Calculated properties

HSE06 hybrid DFT run on epsilon-oxovanadium(V) phosphate (space group Cc, No. 9) finished: computed electronic band gap = 3.31 eV
r2SCAN+rVV10 run on wurtz-stannite CZSiS finished: volumetric mass density = 4.09 g/cm^3, energy above the convex hull of competing phases = -16 meV/atom, cohesive energy of the solid = 4.06 eV atom⁻¹ [experiment: density 3.94 g/cm³ (orthorhombic)]
r2SCAN meta-GGA run on Lu3BBi (space group Pm-3m, No. 221) finished: volume per atom = 23.4 Å³/atom
Slack's formula on r2SCAN+rVV10's elastic constants run on RbLuMg3Se5 (space group P63mc, No. 186) finished: lattice thermal conductivity at 300 K from the Slack model = 1.0 W/m·K
r2SCAN meta-GGA run on Rb2HgPdF6 (space group I4/m, No. 87) finished: net spin moment = 0.00 Bohr magnetons per atom
r2SCAN+rVV10 run on Ti4NiBe (space group P4/mmm, No. 123) finished: formation enthalpy = -0.18 eV atom⁻¹
r2SCAN+rVV10 run on rubidium tribromide (space group Pnma, No. 62) finished: volumetric mass density = 3.97 g/cm^3, cohesive energy of the solid = 2.38 eV atom⁻¹
r2SCAN+rVV10 run on RbHgBr3 (space group P4/mmm, No. 123) finished: net spin moment = 0.00 Bohr magnetons per atom